Computed values

compound & space group & system & functional & result \\
\hline
rruffite (Ca$_2$Cu(AsO$_4$)$_2$·2H$_2$O) & - & - & r2SCAN+U & electrons per atom (filled shells, As 4p) 1.2; band centre from the valence band top (filled shells, As 4p) -4.29 eV; electrons per atom (filled shells, O 2p) 5.1; band centre from the valence band top (filled shells, O 2p) -2.50 eV \\
Tl$_2$PdF$_6$ & P-3m1, #164 & - & DFT (r2SCAN) & electron mass (in the ab plane) 5.1 m_e; electron mass (along c) 5.6 m_e \\
Na$_2$BiCrF$_8$ & Cmmm, #65 & - & r2SCAN+U & effective density of valence states at 300 K 1.6e+21 per cm³; distance to the next valence band of its spin 0.00 eV; distance to the valence top of the other spin 0.77 eV \\
Ba$_2$RuPtP & P4/nmm, #129 & - & r2SCAN+rVV10 & states at Fermi level with spin-orbit coupling 0.43 per eV per atom \\
Mg2Ag3Sn2 & Immm & - & DFT (r2SCAN) & bulk modulus 65 GPa \\
Zr$_5$Ir$_2$ & C2/c, #15 & Mössbauer signal from 193Ir nuclei & DFT (r2SCAN) & isomer shift against Ir metal (Ir) 2.89 mm/s \\
Mg2Pd4Au3 & C2/m & - & DFT (r2SCAN) & nearest neighbours (Mg–Pd) 2.77 Å; nearest neighbours (Au–Au) 2.80 Å; nearest neighbours (Pd–Au) 2.80 Å \\
La$_8$Co$_2$Rh$_3$ & C2/m, #12 & - & DFT (r2SCAN) & mean Bader basin volume (La) 29.4 Å³; mean Bader basin volume (Co) 25.7 Å³; mean Bader basin volume (Rh) 31.2 Å³ \\
CuCd$_2$GaS$_4$ & Cm, #8 & - & DFT (r2SCAN) & elastic constant (C11) 110 GPa; elastic constant (C12) 45.3 GPa; elastic constant (C13) 54.1 GPa; elastic constant (C22) 94.6 GPa; elastic constant (C23) 47.6 GPa; elastic constant (C33) 87.5 GPa \\
BaYPt10 & Pmmm & - & DFT (r2SCAN) & absorption of a small sphere in water (400 to 700 nm) 15 μm²/μm³; absorption of a small sphere in water (700 to 1350 nm) 4.1 μm²/μm³ \\
Hf$_4$NS$_5$ & C2/m, #12 & - & DFT (r2SCAN) & states at the Fermi level per eV per atom of its element (Hf 5d) 0.40; states at the Fermi level per eV per atom of its element (N 2p) 0.029; states at the Fermi level per eV per atom of its element (S 3p) 0.090 \\
HoIr$_3$B$_2$ & P6/mmm, #191 & - & DFT (r2SCAN) & nearest neighbours (Ir–B) 2.21 Å; nearest neighbours (Ho–Ho) 3.12 Å \\